Calculated properties

- the reaction Al(N(CH3)2)F2* → Al(N(CH3)2)F* + F* on Al-terminated D023-ZrAl3(110): RPBE//rev-vdW-DF2 (remark: this method puts whole depositions too far uphill) ΔE of reaction with adsorbates at infinite separation 0.21 eV
- thermal ALD of IrAl on Al/Ir-terminated IrAl(110) from Ir(EtCp)(cod), then Al(N(CH3)2)3, then H2, doses: 10 Pa for 2 s then 100 Pa for 10 s then 100 Pa for 10 s, with 5 s purges, cod: 1,5-cyclooctadiene: a mean-field microkinetic model on rev-vdW-DF2 (worse than guessing on published processes) (remark: this model missed its lab check; the model has no sink for the precursor's carbon, so any that stays limits growth; no growth of IrAl, with solid AlN favoured; that may be false, as this functional puts deposition too far uphill; not yet steady) net Al GPC at 100 °C 0.0088 atoms/nm²
- amorphous SrTiO$_{3}$ network, reaction Ti-O + H2 → Ti-H + H-O of one molecule with one Ti-O bond, one reaction site chosen for a low transition state: 1.98 Å bond, attacked Ti 5-fold coordinated by O, leaving O linked to 3 Ti and 1 Sr, making angles of 96°, 107° and 156° with the bond: r2SCAN on r2SCAN+rVV10 geometries (remark: barely checked against measurements; a learned potential made the glass; other bonds change too; probably about 0.2 eV too low, to judge by coupled cluster on molecules; the search is unsure in glasses with a metal; reducing the cations instead may be far more favourable; the attacked bond doesn't fully break) saddle-point energy (isolated molecule + pristine glass taken as zero) 0.85 eV
- gas-phase ion-pair formation e⁻ + S(NHMe)(NEtMe) → S(NHMe)⁻ + NEtMe⁺ (rearranged) + e⁻: B2GP-PLYP-D3(BJ)//ωB97X-D3(BJ) (remark: not checked against measurements) thermochemical threshold at 0 K 6.20 eV
- clean AlN(000$\bar{1}$)-(2×2) surface with Al adatoms, reaction InCH3(g) → InCH3* (adsorption of a growth species), periodic surface cell, 1.00 nm²: ωB97M-V//r2SCAN+rVV10 (remark: not checked against measurements; the molecule splits as it adsorbs) ΔE$_{ads}$ (negative when energetically favorable) -3.90 eV
- 4H-carborundum, Cl atom occupying a C lattice site neighboring a P atom occupying a C lattice site, 4H polytype, charge 0, on the C site with 4 Si at 1.88 to 1.90 Å and the C site with 4 Si at 1.89 Å, atom: Si with 2 C at 1.81 Å, 1 P at 2.10 Å and 2 Si at 2.42 to 2.43 Å, 2.1 Å from the defect: PBEsol ΔSCF on r2SCAN geometries (remark: such values missed their lab check; the frozen core may make Si's shifts 10 to 20% too large) ΔE$_{B}$(Si 2p) relative to the same site in the perfect lattice -1.07 eV, Si 2p core-level binding energy shift relative to the average over Si sites in the perfect crystal -1.05 eV
- RuO4 adsorbed on fluorinated rutile TiO2(110), with 5.2 terminal F and 5.2 bridging F per nm², coverage 0.87 per nm², intact: r2SCAN+rVV10 (remark: the surface is metastable, as it has a lower form) adsorption-induced deformation energy of the surface 0.01 eV, E$_{def}$(adsorbate) 0.00 eV, interaction energy of the strained adsorbate and surface in the distortion/interaction analysis -0.39 eV, nonlocal vdW term of the adsorption energy -0.23 eV, ΔZPE_ads 0.02 eV, largest harmonic wavenumber of the adsorbed species 987 cm⁻¹
- diamond cubic Si in Fd-3m, Bi on Si's site next to a vacancy of Si, in its lowest form at each charge: HSE06 (remark: the spin is unsure) lowest eigenvalue of the elastic dipole tensor in charge state 0 (positive for lattice expansion) -1.1 eV, second-largest principal component of the elastic dipole tensor for charge state 0 (positive if the defect expands the lattice) 1.3 eV, largest eigenvalue of the defect force-dipole tensor at charge 0 (positive when the defect expands the lattice) 3.3 eV
- perovskite (CaTiO$_{3}$)_8 containing 4 Ca-site La and 4 Ti-site Sc, stress-free P1 structure, one SQS configuration, axes of the pseudocubic cell with a ≤ b ≤ c: PBEsol on r2SCAN+rVV10 geometries (remark: not checked against measurements) average Born effective charge of Ca along the a axis 2.49 e, average Born effective charge of Ca along the b axis 2.55 e, site-averaged BEC of Ca along c 2.55 e, average Born effective charge of La along the a axis 4.01 e, average Born effective charge of La along the b axis 4.27 e, site-averaged BEC of La along c 4.18 e
- H interstitial in amorphous In-Ga-Sn-O (In:Ga:Sn = 4:1:1), structure 1, 155 atoms per cell: HSE06 (relaxed in HSE06) + transition-state theory with r2SCAN prefactors (remark: a learned potential made the glass; the activation energy is too high, to judge by measurements on In-Ga-Zn oxides) common logarithm of the pre-exponential diffusion constant D₀ in cm² s⁻¹, charge state +1, 100 to 400 °C -1.7
- decomposition of surface-bound Rh(cyclo-CCHCHCHCH)(CO)$_{2}$ to adsorbed Rh(CO)$_{2}$ and adsorbed cyclo-CCHCHCHCH on rhodium (211): harmonic transition-state theory on r2SCAN+rVV10//rev-vdW-DF2 (remark: the same calculation in rev-vdW-DF2 missed its lab check on barriers; an adsorbate's ring lies on the surface, and has nearly left its metal; the saddle has no imaginary mode on a rigid slab; the barrier may be too low, as DFT didn't follow the whole path; the slab's lower magnetic state isn't used) log10 of the forward rate constant in s⁻¹ at 200 °C 4.9, log10 of the forward rate constant in s⁻¹ at 300 °C 6.2, log10 of the forward rate constant in s⁻¹ at 400 °C 7.2
- HfZrO4 in Pc, La on Zr's site next to N on O's site, polar orthorhombic phase, Hf and Zr in alternate (001) planes, charge +1, spin 1/2, on the O site with 2 Hf and 2 Zr at a mean 2.19 Å, about C1 symmetry: HSE06 summed spin population Σρ(Hf) 0.00 electrons, summed spin population Σρ(La) 0.00 electrons, summed spin population Σρ(N) 0.67 electrons, summed spin population Σρ(O) 0.34 electrons, summed spin population Σρ(Zr) 0.00 electrons
- rutile SnO2 in P42/mnm, Ru on Sn's site, charge +1, spin 3/2, about D2h symmetry, nucleus: O with 3 Sn at 2.04 to 2.08 Å, 3.79 Å from the atom with the most spin, mean of 4 alike: DD-PBE0 on HSE06 geometries ¹⁷O isotropic hyperfine coupling constant -2.41 MHz, anisotropic ¹⁷O hyperfine coupling constant b (A∥ = a + 2b) -0.58 MHz, nuclear quadrupole coupling constant of ¹⁷O 6.72 MHz, N↑ − N↓ in the atom's Voronoi cell 0.013 electrons
- the reaction (CH3)2NNH2* → N(CH3)2* + NH2* on Ru(0001) precovered with 9.8 O per nm², 1.02 nm² cell: RPBE//rev-vdW-DF2 reaction barrier measured from the adsorbed reactant 0.74 eV, ΔΔE_TS (covered − clean, each vs. gas phase) 0.43 eV
- F-terminated amorphous Al$_{2}$O$_{3}$ (7.2 F nm⁻²), F atom (bonded to 2 Al of the surface; F-surface Al 1.75 to 1.78 Å) of reacted F2 (split into 2 × F (on Al)), surface concentration Γ = 0.90 nm⁻²: PBEsol ΔSCF on r2SCAN+rVV10 geometries (remark: its lab check passed, but had no case like this; one small patch, and a learned potential made the glass; the surface is metastable, as it has a lower form; other products may be lower) F 1s binding energy (referenced to the vacuum level of the adsorbate-free surface, calibrated to one measured line) 694.86 eV
- the aqueous cleavage of the Si-Ge bond of Si(OH)3-GeH3 (a cluster model of SiGe) by HF2⁻ with NH4⁺, 3 further explicit waters, etchant at 1 mol/L, its parts already together, associative path: PBE0-D3(BJ)/SMD//B3LYP-D4 (remark: this method missed its lab check) relative Gibbs energy of the post-reaction complex (25 °C, separated reactants as zero) -80.6 kJ/mol